First-principles data

Calculations on the [Sn(HSO4)(H2O)4]⁺ cation in water (roughly square pyramidal, singlet, ligand bound by 1 sulfuryl O, protonated at sulfuryl O; ligand, in any protonation state: sulfate) with B3LYP-D4/C-PCM with no outer waters yield a Sn–sulfuryl O bond length of 2.490 Å, a shortest tin–water bond length of 2.360 Å and a greatest tin–oxygen bond length to an aqua ligand of 2.681 Å.